First-principles data

We ran r2SCAN+rVV10 on a short-circuited capacitor of tetragonal P4mm PbZr0.5Ti0.5O3(001) with Rh-terminated RhAl(001) electrodes (17 cation planes thick, ending in (Zr,Ti)O2, ordered alloy, CsCl-type RhAl strained to fit the film, abrupt single-domain model, at the interface that the polarization points toward) (remark: not checked against measurements; the electrode is strained by up to 5.2%) and found that its areal density of contacts from the film's Zr to the electrode's Rh is 12.6 per nm², its shortest length of contacts from the film's Zr to the electrode's Rh is 2.76 Å, its mean length of contacts from the film's Zr to the electrode's Rh is 2.76 Å, its areal density of contacts from the film's Zr to the electrode's Al is 3.1 per nm², its shortest length of contacts from the film's Zr to the electrode's Al is 3.32 Å and its mean length of contacts from the film's Zr to the electrode's Al is 3.32 Å.